Computed values

* amorphous SiO2 with a surface OH density of 4.1 nm⁻², band of the C-C stretch of CH3 bonded to C (mixed with the N-C stretch of CH2 bonded to C and N; rock of CH3 bonded to C; the lower in wavenumber of 2 such; one mode per cell) at the reacting site before the step O-H* + O-Hf(NEtMe)3* → (O)2Hf(NEtMe)2* + HNEtMe (earlier: Hf(NEtMe)4 binds at O-H and loses NEtMe as HNEtMe), cell covering 1.5 square nanometres: rev-vdW-DF2 (remark: such values missed their lab check in r2SCAN+rVV10; one small patch, and a learned potential made the glass) harmonic vibrational wavenumber ν̃ 870 1/cm